Calculated properties

At the HSE06 level, neutral hydrogen at an interstitial site (Hᵢ) in Y₈As₃PS₃ (space group R3̄m) (30-atom cell) shows a density of states within about 0.4 eV of the Fermi level of 0.297 states/eV per atom.
At the MACE-MPA-0 (machine-learned potential) level, a neutral gallium-on-strontium antisite defect (Ga_Sr) in SrRhAuGa₂ (space group P4/nmm) (30-atom cell, from the pure elements) shows a formation energy of 2.18 eV.
According to PBEsol, a bromine substitutional on oxygen (Br_O) in beta-lead dioxide (1 in 16) has a substitution energy of 1.30 eV.
At the HSE06 level, a ScIrGa(001) slab (space group Pnma) (7.5 Å film) (remark: doubtful: it includes the strain energy of another functional's geometry) shows a surface energy of 1.99 J/m².
At the HISS+SOC level, a CsCuSe(100) slab (space group Cmcm) (5.4 Å film) shows an electron affinity of 0.66 eV.
At the PBEsol level, a CaAuZn₃(110) slab (space group Cmcm) (10.2 Å film) shows a work function of 3.78 eV.
At the PET-OMAD-S (machine-learned potential) level, Y₃Pt₂Cd₄ (space group C2/m) shows a shear modulus (Hill average) of 28.36 GPa, a Young's modulus (Hill average) of 75.54 GPa, a highest zone-centre vibration of the computed cell of 199.8 cm⁻¹, a Poisson's ratio (Hill average) of 0.332, a longitudinal speed of sound in a polycrystal of 3.492 km/s and a transverse speed of sound in a polycrystal of 1.753 km/s.
According to HSE06, Pb4Sn2Mg2Te7S (space group P1) has a density of 6.774 g/cm³, a mean distance to the nearest neighbour of 2.928 Å, a lattice constant a of 7.738 Å, a lattice constant b of 8.882 Å, a lattice constant c of 8.917 Å and a mean distance from Te to its 6 nearest neighbours of 3.187 Å.